Ta3SiGe4 in P-43m | DFT-LDA (remark: doubtful: it includes the strain energy of another functional's geometry) | mixing enthalpy with respect to F-43m SiGe and F-43m TaGe 98.32 meV per atom